compound, system, method, result, experimental value
wurtzite cadmium telluride, -, MACE-MPA-0 (machine-learned potential), elastic constant C44 9.92 GPa; Poisson's ratio (Hill average) 0.342; longitudinal speed of sound in a polycrystal 3.002 km/s; transverse speed of sound in a polycrystal 1.472 km/s; elastic Debye temperature 147.9 K, "CdTe (F-43m): Debye temperature 158 K; CdTe (zincblende, F-43m): Poisson's ratio 0.41, longitudinal speed of sound 3.35 km/s, transverse speed of sound 1.7 km/s (300 K)"
WMo2Re2S10, "atomically thin sheet, biaxially strained in plane by +2.4%", GGA-PBE, electron affinity 4.42 eV, -